DFT results

optB88-vdW//r²SCAN+rVV10 gives the reaction Ru(tmm)(CO)3 → Ru(tmm)(CO)2* + CO* (Ru(tmm)(CO)3 = tricarbonyl(trimethylenemethane)ruthenium) at a full inhibitor layer of aniline (bound by aniline → C6H6N* + ½ H2; 2.7 per nm²) on bare tungsten(110) (1.48 nm² supercell) (remark: not checked against measurements) a transition-state level, with the zero of energy at the separated reactants of -0.19 eV, an activation barrier relative to the adsorbed state of 0.63 eV, a ΔE_TS = E_TS(with inhibitor) − E_TS(without inhibitor), best site on each surface of 4.37 eV and an E(adsorbed products) − E(separated reactants) of -1.10 eV. transition-state theory on optB88-vdW//r²SCAN+rVV10 gives the reaction O-H* + NiCp2 → O-Ni(C5H5)* + CpH (NiCp2 = bis(cyclopentadienyl)nickel) on amorphous SiO2 film surface with an areal OH density of 4.1/nm² (at a gas pressure of 10 Pa, in a 1.45 nm² simulation cell) (remark: not checked against measurements; its electronic state is in doubt; one patch of a glass that a learned potential made; the reference surface relaxed to a lower form; the slab has a lower form) an Arrhenius activation energy of the gaseous product's desorption step, 250 °C of 0.77 eV and a log10 k in s⁻¹ for the product desorption step at 250 °C of 9.3. transition-state theory on optB88-vdW//r²SCAN+rVV10 gives the reaction [C7H18NSi]* + Ru(EtCp)2 → EtCp* + [C7H18NSi]Ru(EtCp)* (Ru(EtCp)2 = bis(ethylcyclopentadienyl)ruthenium) at a full inhibitor layer of (diethylamino)trimethylsilane (bound by SiMe3(NEt2) → SiC7H18N* + ½ H2; 1.9 per nm²) on bare Ru(0001) (1.57 nm² cell, gas at 10 Pa) (remark: not checked against measurements; from a constrained structure, not a true saddle; the final products' energy is unknown; with estimated vibrations) a log10 of the net rate per site in s⁻¹ at 150 °C, ignoring competing reactions of -50.2, a log10 of the net rate per site in s⁻¹ at 250 °C, ignoring competing reactions of -40.9 and a log10 of the net rate per site in s⁻¹ at 350 °C, ignoring competing reactions of -34.5. transition-state theory on HSE06-D3(BJ)//r²SCAN+rVV10 predicts that the reaction Hf(MeCp)2Me(OMe) → Hf(MeCp)2(OMe)* + Me* (Hf(MeCp)2Me(OMe) = methoxo(methyl)bis(methylcyclopentadienyl)hafnium) on bare amorphous HfO2 surface (at a gas pressure of 10 Pa, in a 1.19 nm² simulation cell) (remark: r2SCAN+rVV10 missed its lab check on sticking probabilities; crowded by its periodic images; no saddle was found; one patch of a glass that a learned potential made; the adsorbed molecule has a nearly broken bond) has a log10 of forward reaction events per site per second at 250 °C, disregarding the reverse reaction of 4.1. optB88-vdW//r²SCAN+rVV10 gives the reaction LaCp3 → C15H14La* + H* (by C-H scission, on the surface's metal atoms; LaCp3 = tris(cyclopentadienyl)lanthanum) at a full inhibitor layer of butanethiol (bound by BuSH → C4H9S* + ½ H2; 5.6 per nm²) on TiN (100), bare (1.78 nm² supercell) (remark: not checked against measurements; from a constrained structure, not a true saddle; other bonds change too; the inhibitors move aside, over an unknown barrier; the reference layer relaxed to a lower form) a transition-state level, with the zero of energy at the separated reactants of 6.01 eV, an activation barrier relative to the adsorbed state of 6.91 eV and a ΔE_TS = E_TS(with inhibitor) − E_TS(without inhibitor), best site on each surface of 6.10 eV. rev-vdW-DF2//r²SCAN+rVV10 gives the reaction O-H* + MoO2Cl2 → O-MoO2Cl* + HCl at a full inhibitor layer of aniline (bound by aniline + OH* → C6H6N* + H2O; 3.6 per nm²) on (0001) surface of wurtzite CoO bearing 5.7 bridging OH groups per square nanometre, representing cobalt native oxide (1.40 nm² supercell) (remark: not checked against measurements; this method nearly closes the oxide's gap) a transition-state level, with the zero of energy at the separated reactants of -1.13 eV, an activation barrier relative to the adsorbed state of 0.73 eV, a ΔE_TS = E_TS(with inhibitor) − E_TS(without inhibitor), best site on each surface of 0.13 eV, an E(adsorbed products) − E(separated reactants) of -1.65 eV and an overall reaction energy, separated reactants to separated products of -1.18 eV. transition-state theory on optB88-vdW//r²SCAN+rVV10 gives the reaction MoCl5 → MoCl5* (between the inhibitors) at a full inhibitor layer of butanethiol (bound by BuSH → C4H9S* + ½ H2; 5.9 per nm²), less one molecule per cell, on bare copper(100) (at a gas pressure of 10 Pa, in a 1.01 nm² simulation cell) (remark: not checked against measurements; from a constrained structure, not a true saddle; the inhibitors move aside, over an unknown barrier; the reference layer relaxed to a lower form; the top may be a constrained point on the way into the layer; with estimated vibrations) a log10 of the backward rate constant (s⁻¹) at 400 °C of 7.0.